crystal & system & functional & remark & ⁶⁷Zn Fermi contact coupling constant [MHz] & principal ⁶⁷Zn hyperfine coupling constant of smallest magnitude [MHz] & ⁶⁷Zn hyperfine principal value (intermediate in magnitude) [MHz] & ⁶⁷Zn HFC tensor principal value of greatest magnitude [MHz] \\
\hline
InGaZnO$_{4}$ in the amorphous phase & Zn atom (neighbours O at 1.90, 1.92 and 2.01 Å; nearest metal In at 2.95 Å; 1.65 Å from the defect) with the most spin in its sphere at an O vacancy with one H 3.5 Å away (charge 0; as H on metal; the missing O was bonded to 1 In, 1 Ga and 2 Zn; the metals nearest to the vacant site are Zn at 1.6 Å, Ga at 2.1 Å, Zn at 2.2 Å, Zn at 2.2 Å and Zn at 3.6 Å) & DFT-r2SCAN & not checked against measurements; a learned potential made the glass; the isotropic part lacks core polarization; this form is never the stable one in HSE06 & 130 & 120 & 124 & 145 \\
amorphous gallium zinc oxide with an atomic Ga:Zn ratio of 1:1 & Zn atom (neighbours O at 1.95, 1.98, 1.98 and 2.13 Å; nearest metal Zn at 2.66 Å; 4.02 Å from the defect) at an O vacancy holding one H (charge 0; as H on metal; the missing O was bonded to 1 Ga and 3 Zn; nearest metals Zn at 1.9 Å, Zn at 2.1 Å, Ga at 2.1 Å, Zn at 3.0 Å and Ga at 3.3 Å) & DFT-r2SCAN & not checked against measurements; a learned potential made the glass; the structure isn't a minimum in HSE06; it may ionize in a larger cell; the isotropic part lacks core polarization; this form is never the stable one in HSE06 & 82.2 & 78.7 & 80.3 & 87.4 \\
amorphous indium zinc oxide with an atomic In:Zn ratio of 1:2 & Zn atom (neighbours O at 1.87 and 1.90 Å; nearest metal Zn at 2.64 Å; 2.28 Å from the defect) with the most spin in its sphere at an O vacancy holding one H (charge 0; as H on metal; the missing O was bonded to 1 In and 3 Zn; nearest metals Zn at 2.0 Å, Zn at 2.3 Å, Zn at 2.3 Å, In at 2.4 Å and Zn at 2.7 Å) & DFT-r2SCAN & not checked against measurements; a learned potential made the glass; it may ionize in a larger cell; the isotropic part lacks core polarization; this form is never the stable one in HSE06 & 299 & 287 & 294 & 317 \\
amorphous Ga-Zn oxide (Ga:Zn = 1:2) & Zn atom (neighbours O at 1.92, 1.95 and 2.04 Å; nearest metal Zn at 2.66 Å; 1.81 Å from the defect) with the most spin in its sphere at an O vacancy holding one H (charge 0; as H on metal; the missing O was bonded to 4 Zn; nearest metals Zn at 1.5 Å, Zn at 1.6 Å, Zn at 1.8 Å, Zn at 2.4 Å and Zn at 3.5 Å) & LAK on r2SCAN geometries & not checked against measurements; a learned potential made the glass; the isotropic part lacks core polarization; this form is never the stable one in HSE06 & 378 & 364 & 368 & 403 \\
amorphous In-Ga-Zn-O (In:Ga:Zn = 1:1:4) & Zn atom (neighbours O at 2.05, 2.09, 2.09 and 2.21 Å; H at 1.89 Å; nearest metal Ga at 2.90 Å; 1.7 Å from the defect) at an O vacancy holding one H (charge 0; as H on metal; the missing O was bonded to 1 Ga and 2 Zn; nearest metals Zn at 1.7 Å, Ga at 1.8 Å, Zn at 2.1 Å, Zn at 3.1 Å and Zn at 3.2 Å) & DFT-r2SCAN & not checked against measurements; a learned potential made the glass; it may ionize in a larger cell; the isotropic part lacks core polarization; this form is never the stable one in HSE06 & 20.6 & 15.3 & 17.3 & 29.3 \\
amorphous gallium zinc oxide with an atomic Ga:Zn ratio of 1:5 & Zn atom (neighbours O at 1.87, 1.91, 1.95 and 2.31 Å; nearest metal Zn at 2.59 Å; 4.52 Å from the defect) at an O vacancy holding one H (charge 0; as H on metal; the missing O was bonded to 5 Zn; nearest metals Zn at 2.0 Å, Zn at 2.2 Å, Zn at 2.2 Å, Zn at 2.4 Å and Zn at 2.5 Å) & HSE06 on r2SCAN geometries & not checked against measurements; a learned potential made the glass; it may ionize in a larger cell; the isotropic part lacks core polarization; this form is never the stable one in HSE06 & 19.4 & 18.6 & 19.0 & 20.6 \\